Task: estimate the HSE06 result for Ta10MoW in C2/m (+0.75% biaxial strain in the (001) plane).
Answer: volume 17.8 Å³/atom

Task: estimate the PBEsol+DMFT result for tetragonal Cs$_{2}$MoOBr$_{5}$ in No. 107 (in the Cs$_{2}$MoOCl$_{5}$ lattice).
Answer: computed band gap 0.81 eV

Task: estimate the PBEsol result for L21 MnCo$_{2}$Ge (uniaxially strained by +1.6% along [111], zero transverse strain).
Answer: magnetic moment 1.25 μB/atom
In the lab, unstrained MnCo2Ge (Fm-3m) shows a saturation moment per atom of 1.27 μB (low temperature compared to Tc, SQUID magnetometry).

Q: What does HSE06 give for hexagonal Cu$_{2}$Si in No. 189?
A: The formation energy is 0.01 eV/atom.